compound & space group & case & theory & remark & result \\
\hline
ilmenite-type CaSnO$_3$ & - & silver dopant on a tin site, 1 in 6 & PBEsol+U & - & net spin moment of the cell 1 μB; largest spin moment on one atom 0.263 μB \\
FeIr$_2$Pt(1 0 0) surface & I-4m2, #119 & 3.8 Å film & GGA-PBEsol & - & surface energy 2.7 J/m2 \\
Ga$_3$Al$_3$P$_2$As$_4$ & Pm, #6 & silicon dopant on an arsenic site (site 4 of 4), 1 in 8 & r²SCAN & doubtful: the k-mesh, or the interpolation on it, may be too coarse & theoretical widest gap near the Fermi level 1.071 eV \\
SrRuSn$_3$(1 0 0) surface & I4mm, #107 & 7.2 Å film & GGA-PBEsol & - & surface energy 0.9 J/m2 \\
BaMo$_3$Te$_3$(0001) surface & P6$_3$/m, #176 & 6.8 Å film & r²SCAN & - & density of states within about 0.2 eV of the Fermi level 0.950 states/eV per atom \\
Ti$_3$CuGa$_3$ & C2/m, #12 & - & r2SCAN+SOC & - & density of states within about 0.4 eV of the Fermi level 0.662 states/eV per atom \\
CaLaIrCu & Amm2, #38 & - & PET-OMat-S (machine-learned potential) & - & energy of formation -0.4 eV/atom \\
Sr$_4$As$_2$Te & Fd-3m, #227 & - & r²SCAN & - & energy of formation -1.5 eV/atom \\